Simulation summary

Task: estimate the r2SCAN result for Li2CuH2 (I4/mmm).
Answer: theoretical electronic band gap 0.00 eV

Task: estimate the HSE06 result for LiScZnP2 (P3m1).
Answer: theoretical electronic band gap 0.82 eV

Q: What does r2SCAN give for RbBa2Ge2Cl (Cmmm)?
A: The theoretical electronic band gap is 0.00 eV.

Q: What does HSE06 give for GeSiAs2 (P63/mmc)?
A: The theoretical electronic band gap is 0.50 eV.

Q: What does r2SCAN give for KBCH6 (R3m)?
A: The theoretical electronic band gap is 5.58 eV.

Q: What does optB86b-vdW give for AlTeI (P21/c)?
A: The theoretical electronic band gap is 2.33 eV.

Q: What does HSE06 give for Cs2ZrSCl4 (P4mm)?
A: The theoretical electronic band gap is 3.47 eV.

Task: estimate the r2SCAN+rVV10 result for KHBr2 (Pnma).
Answer: theoretical electronic band gap 5.13 eV

Task: estimate the HSE06 result for GaAlI2Cl2 (Fmm2).
Answer: theoretical electronic band gap 4.31 eV

Task: estimate the DD-r2SCANH with spin-orbit coupling result for CaZn2P2 (P-3m1).
Answer: theoretical electronic band gap 1.60 eV

Task: estimate the HSE06 result for KVBr6 (I-4).
Answer: theoretical electronic band gap 1.21 eV

Task: estimate the r2SCAN result for PdGeS (Pbca).
Answer: theoretical electronic band gap 0.29 eV

Task: estimate the r2SCANh result for BaCdTi2O6 (R3).
Answer: theoretical electronic band gap 3.86 eV

Q: What does HSE06 give for Sr3As11P3 (P21)?
A: The theoretical electronic band gap is 1.79 eV.

Q: What does HSE06 give for K2PdSe2 (Immm)?
A: The theoretical electronic band gap is 1.52 eV.

Q: What does HSE06 give for LiCu3Se2 (C2/m)?
A: The theoretical electronic band gap is 0.64 eV.

Task: estimate the HSE06 result for BaPtCl5 (P-4m2).
Answer: theoretical electronic band gap 0.34 eV

Q: What does r2SCAN+rVV10 give for CsTaSeF4 (P4/m)?
A: The theoretical electronic band gap is 2.66 eV.

Q: What does HSE06 give for SrGaSn (P63mc)?
A: The theoretical electronic band gap is 0.00 eV.

Q: What does HSE06 give for Lu(IO3)(OH)2 (P1)?
A: The theoretical electronic band gap is 4.94 eV.

Q: What does HSE06 give for Cs2KRhCl6 (Fm-3m)?
A: The theoretical electronic band gap is 3.44 eV.

Q: What does r2SCAN give for CaC6 (P63/mmc)?
A: The theoretical electronic band gap is 0.00 eV.
Experimentally, CaC6 (R-3m) has a band gap of 0 eV (a metal, no gap).

Q: What does GW (G₀W₀@r2SCAN) give for lithium monoarsenide (P21/c)?
A: The theoretical electronic band gap is 1.20 eV.

Task: estimate the DD-r2SCANH with spin-orbit coupling result for CsAs2F7 (C2).
Answer: theoretical electronic band gap 9.37 eV